Compound	Symmetry	Case	Theory	Calculated band gap [eV]
Heusler YAu2In	Fm-3m	(110) surface, 7.3 Å film	LDA	0.00
(101)-oriented CuInSn surface	P42/mmc	10.9 Å film	r2SCAN+SOC	0.00